Calculated properties

Zn2GeSn3O6 (Cm) was studied in PBEsol, where its ΔH_f equals -1.24 eV per atom.
orthorhombic Cu2PtNiAl4 (Imma) was studied in r²SCAN+rVV10, where its ΔH_f equals -0.55 eV per atom.
monoclinic KAlSeTe (P21) was studied in LAK (remark: doubtful: it includes the strain energy of another functional's geometry), where its ΔH_f equals -1.06 eV per atom.
Within optPBE-vdW, rhombohedral Ti3NbC2N2 (R-3m) is found to have a ΔH_f of -1.35 eV per atom.
triclinic CsSiS3 (P-1) was studied in r2SCAN, where its ΔH_f equals -1.01 eV per atom.
Cu8In2Sb (C2/m) was studied in PBEsol, where its ΔH_f equals 0.09 eV per atom.
Within r2SCAN, orthorhombic ScZr2Ag3Al3 (Amm2) is found to have a ΔH_f of -0.32 eV per atom.
Within r²SCAN+SOC, Hf4NbC5 (I4/m) (remark: doubtful: it includes the strain energy of another functional's geometry) is found to have a ΔH_f of -1.07 eV per atom.
Within r2SCAN, Y4AgAl3 (Pmm2) is found to have a ΔH_f of -0.43 eV per atom.
rhombohedral ordered PbS0.5Se0.5 (R3m) was studied in rVV10, where its ΔH_f equals -0.57 eV per atom.
rhombohedral NiPbCl6 (R-3) was studied in SCAN (remark: doubtful: it includes the strain energy of another functional's geometry), where its ΔH_f equals -0.83 eV per atom.
rhombohedral CaZrO3 (R-3c) was studied in r2SCAN, where its ΔH_f equals -3.61 eV per atom. Experiment gives CaZrO3 (Pnma) a formation enthalpy of -1766.9 kJ/mol (298 K).
Within OFR2, CaYB2Se6 (R-3) is found to have a ΔH_f of -0.84 eV per atom.
orthorhombic CsPbBr3 (Cmcm) was studied in HSE06, where its ΔH_f equals -1.46 eV per atom.
Within TM, tetragonal Mg4Bi2N (I4/mmm) is found to have a ΔH_f of -0.42 eV per atom.
Within PET-OMat-S (machine-learned potential), tetragonal Fe2ZrGe2 (I4/mmm) is found to have a ΔH_f of -0.34 eV per atom.
Within r2SCAN, orthorhombic Mg2OS (Pmmn) is found to have a ΔH_f of -2.29 eV per atom.
orthorhombic Mn3Pt2PdNi2 (Pmmm) was studied in LDA (remark: doubtful: it includes the strain energy of another functional's geometry), where its ΔH_f equals -0.04 eV per atom.
rhombohedral GePb10C3 (R3m) was studied in SOGGA (remark: doubtful: it includes the strain energy of another functional's geometry), where its ΔH_f equals 0.91 eV per atom.
Within r2SCAN, tetragonal NaTaF6 (P42/mcm) is found to have a ΔH_f of -3.46 eV per atom.
orthorhombic LaCoGa2 (Cmcm) was studied in PBEsol, where its ΔH_f equals -0.51 eV per atom.
Within PBEsol, monoclinic V2GaO6 (C2/m) is found to have a ΔH_f of -2.21 eV per atom.
Within r2SCAN, tetragonal Hg2Pb3S4Se (I-4m2) is found to have a ΔH_f of -0.31 eV per atom.
orthorhombic HgGe2SnSe4 (Cmmm) was studied in rMS-RPBEl (remark: doubtful: it includes the strain energy of another functional's geometry), where its ΔH_f equals -0.11 eV per atom.